Computed values

Au1 Mg4 Pt1 Rh2 (R-3m, no. 166) was studied in r2SCAN meta-GGA, where its energy of formation equals -0.68 eV/atom. Ag1 Al1 Pb1 Te4 (I-4, no. 82) was studied in DFT (PBEsol), where its energy of formation equals -0.14 eV/atom. Au4 S4 Zr1 (I-42m, no. 121) was studied in OFR2, where its energy of formation equals -0.34 eV/atom. ordered ZrSi₁.₂₅Ge₀.₇₅ (Cm, no. 8) was studied in r2SCAN meta-GGA, where its energy of formation equals -0.64 eV/atom. Sn5STe4 (R-3m) was studied in r2SCAN meta-GGA, where its energy of formation equals -0.28 eV/atom. Within HSE06 hybrid DFT, ordered Cd₀.₂₅Hg₀.₇₅S (Pc, no. 7) is found to have an energy of formation of -0.35 eV/atom. O4 Si1 Sr2 (I4/mmm, no. 139) was studied in MACE-MPA-0+D3(BJ) (machine-learned potential), where its energy of formation equals -3.10 eV/atom. When O4 Si1 Sr2 (phase not stated) is measured, the formation enthalpy is -2302.9 kJ/mol, or -3.4097 eV/atom (298 K). Within vdW-DF3-opt2, Al2 In4 N5 P1 (P3m1, no. 156) is found to have an energy of formation of -0.36 eV/atom.